| Crystal | Case | Functional | Si-Sn Wiberg bond order (bond to the leaving group) | Intrinsic atomic orbital charge on the central Si [e] | Intrinsic atomic orbital charge on the leaving Sn [e] | Si-O Wiberg bond order (new bond) |
|---|---|---|---|---|---|---|
| intermediate in the aqueous oxidation of the Si-Sn bond of SiH3-SnH3 (a cluster model of SiGeSn) by peracetic acid | 3 further explicit waters, etchant at 1 mol/L, multistep oxidation; at this point: adduct | ωB97M-V/SMD//B3LYP-D4 | 0.42 | 0.82 | 0.00 | 0.51 |